compound  space group  system  theory  remark  result
A15 Nb3Pt  Pm-3n, no. 223  (2 1 1) facet  BEEF-vdW, on RPBE's structures  -  H adsorption energy (BEEF-vdW) -0.93 eV
tetragonal Pd6CuGa2  P4_2/mnm, no. 136  (1 1 0) facet  DFT (r2SCAN)  -  specific surface energy 1.54 J/m2
rhombohedral La3BiS6  R-3, no. 148  neutral vacant Bi site, under bismuth-rich conditions  DFT (r2SCAN)  -  energy of formation 4.25 eV
orthorhombic Ca3GaAs3  Pnma, no. 62  (1 0 0) facet  the study of adsorption in HSE06+D4 (starting from r²SCAN's structures)  -  HSE06-D4 adsorption energy of CO -0.57 eV
orthorhombic HfMnAs  Pnma, no. 62  (1 1 2) facet  r²SCAN+rVV10  -  workfunction 4.06 eV
orthorhombic Ta3Nb2Ru  Imma, no. 74  (0 1 1) facet  DFT (r2SCAN)  -  specific surface energy 2.83 J/m2
orthorhombic GdZn2  Imma, no. 74  (0 1 1) facet  DFT (r2SCAN)  -  specific surface energy 0.98 J/m2
monoclinic Ru11IrO48  C2, no. 5  -  r²SCAN+rVV10  the magnetic order is undecided  magnetic moment per atom 0.02 μB/atom
tetragonal TiSnO4  P-42_1m, no. 113  -  hybrid DFT (HSE06)  -  calculated minimum direct energy gap 3.49 eV; calculated band gap with SOC 3.49 eV
triclinic Sr3La(CN2)2F5  P1, no. 1  -  r²SCAN+rVV10  -  shear modulus μ 22 GPa; elastic modulus 59 GPa
hexagonal SmRh3  P6_3/mmc, no. 194  (0001) facet  DFT (r2SCAN)  -  DFT-r2SCAN H2O adsorption energy -0.92 eV; DFT-r2SCAN NH3 adsorption energy -0.92 eV; r2SCAN adsorption energy difference (H2O minus NH3) 0.00 eV
La5Ni2Al3  Cmcm  (111) surface, no spin  DFT (r2SCAN)  -  workfunction 2.92 eV
hexagonal BaPtSb  P-6m2, no. 187  -  r²SCAN+rVV10  -  shear modulus μ 25 GPa; elastic modulus 68 GPa
Ruddlesden-Popper Sr2HfO4  I4/mmm, no. 139  -  hybrid DFT (HSE06)  -  calculated minimum direct energy gap 5.44 eV
PtSnS  P213  -  HSE06 with spin-orbit coupling where it matters, averaged at 300 K, over all directions  -  ⟨m_h*⟩ (HSE06) 0.36 m_e
Cu8In4Al4Te15I  P1  -  HSEsol  -  calculated band gap 0.00 eV